dissociation of SiBrCl2* into SiCl2* and Br* on Si-terminated hexagonal MoSi2(10-11); rev-vdW-DF2 (remark: the surface itself rearranges); Si-Br bond length in the transition state (breaking bond): 2.91 Å; magnitude of the imaginary vibrational wavenumber at the saddle point, slab kept rigid: 121 cm^-1; Bader charge on the adsorbate in the transition state (net): -0.59 e; zero-point vibrational energy correction to the forward reaction barrier: -0.02 eV
*SiBr4 → *SiBr3 + *Br on NbSi2(10-12) (Si-terminated); rev-vdW-DF2; Si-Br bond length in the transition state (breaking bond): 2.38 Å; magnitude of the imaginary vibrational wavenumber at the saddle point, slab kept rigid: 70 cm^-1; Bader charge on the adsorbate in the transition state (net): -0.24 e; zero-point vibrational energy correction to the forward reaction barrier: -0.02 eV